Formula & Symmetry & Case & Theory & Result \\
\hline
Cd$_{2}$STe & P3m1 & biaxial ε$_{∥}$ = +0.75%, (0001) plane & PBEsol & out-of-plane strain ε$_{⊥}$ for the (0001) orientation -0.644 % \\
SnGe & P6$_{3}$/mmc & - & LDA & heat of formation 0.16 eV per atom \\